* Sc3RhAl3Sn2 (10-10) (space group P-62m), film 18.0 angstroms in thickness: r²SCAN+D3(BJ)+SOC work function φ 3.79 eV
* IrB (100) (space group P4/nmm), film 12.8 angstroms in thickness: HISS work function φ 5.06 eV
* YScPd (10-10) (space group P-62m), film 18.3 angstroms in thickness: PBEsol work function φ 2.89 eV
* HfNiAuAl (10-10) (space group P-3m1), film 3.7 angstroms in thickness: r2SCAN work function φ 3.90 eV
* TiNb3C3 (11-20) (space group R3m), film 6.2 angstroms in thickness: PBEsol work function φ 3.64 eV
* ScZrTiAl (100) (space group P4/nmm), film 6.2 angstroms in thickness: MS1 work function φ 3.48 eV
* BaSr2Ag6 (space group P6/mmm), (10-10) surface, 14.2 Å film: HSE06 work function φ 3.19 eV
* Ag6Al (space group I4/mmm), (101) surface, 8.7 Å film: vdW-DF3-opt2 work function φ 4.50 eV
* MoPt5, (010)-oriented slab, ~12 Å thick, outermost Pt replaced by Ir: v2-sregTM work function φ 5.25 eV
* Rb2NaHgF6 (100) (space group I4/m), film 9.2 angstroms in thickness: HSE06 work function φ 7.96 eV
* Sc6PtTe2 (space group P-62m), (10-10) surface, 6.7 Å film: HSE12 work function φ 3.20 eV
* Ba8Pt3Pd2 (110) (space group C2/m), film 22.9 angstroms in thickness: r2SCAN (remark: doubtful: the differences between the cells may be largely numerical noise or rounding) work function φ 2.21 eV